We ran TASK on Pb2MgZnS4 (Pmm2) (on the lattice of Pb2MgSnS4) and found that its calculated bandgap is 1.95 eV.

When monoclinic AlBPSb (Pm, No. 6) (-3% (001) biaxial strain) is calculated with r²SCAN, the R at 589 nm is 32.93 %, the real refractive index (589 nm) is 3.630, the k at 589 nm is 0.462, the real refractive index (193 nm) is 1.562 and the k at 193 nm is 2.858.

When orthorhombic HgMgSe2 (Pmmn, No. 59) is calculated with r2SCAN+rVV10, the ρ is 5.881 g/cm^3, the mean nearest-neighbour distance is 2.626 Å, the cell parameter a is 4.122 Å, the unit cell dimension b is 4.205 Å, the lattice constant c is 12.47 Å and the average nearest-neighbor distance at the 5-coordinate Hg site is 2.912 Å.

We ran MEAM (force field) on tetragonal MnFeNi6 (P4/mmm, No. 123) and found that its polycrystalline shear modulus in the Voigt-Reuss-Hill approximation is 82.12 GPa, its Young's modulus (Voigt–Reuss–Hill average) is 213.9 GPa, its c11 is 259.6 GPa, its c12 is 140.5 GPa, its c13 is 140.6 GPa and its c33 is 261.2 GPa.

When tetragonal HfZr4N5 (I4/mmm, No. 139) is calculated with PET-MAD-S 1.6 (machine-learned potential), the bulk modulus K is 211 GPa.

We ran PET-OMat-S (machine-learned potential) on orthorhombic Nb2MoIr3Co6 (Pmmm, No. 47) (+2.4% (001) biaxial strain) and found that its strain energy Es is 16.45 meV per atom and its average in-plane stress (tensile positive) is 8.163 GPa.

When tetragonal Ti3Mo5 (P4/mmm, No. 123) (+1.2% (110) biaxial strain) is calculated with PBEsol, the calculated bandgap is 0.00 eV.

When triclinic C8H14O4 (P1, No. 1) (at 0.5 gigapascals) is calculated with MN12-SX, the calculated smallest direct gap is 7.008 eV.

We ran r²SCAN on Sc3GaAl3N7 (R3m) and found that its hole effective mass mh* harmonically averaged over directions is 0.669 m0.

We ran N12 on monoclinic HgCdSSe (Cm, No. 8) (remark: doubtful: it includes the strain energy of another functional's geometry) and found that its formation energy is -0.33 eV/atom.

When tetragonal TaV6 (I4/mmm, No. 139) (fixed TaNb6 cell) is calculated with PET-MAD-S 1.6 (machine-learned potential), the c44 is 15.01 GPa, the Poisson's ratio νH in the Hill approximation is 0.363, the longitudinal acoustic velocity (polycrystalline average) is 3.767 km s⁻¹, the transverse sound velocity vt of the polycrystalline aggregate is 1.746 km s⁻¹ and the elastic-constant Debye temperature TD is 222.6 K.

When triclinic Pd2TeSeS2 (P1, No. 1) (+1% (001) biaxial strain) is calculated with PBEsol, the strain energy Es is 1.904 meV per atom and the average in-plane stress (tensile positive) is 1.349 GPa.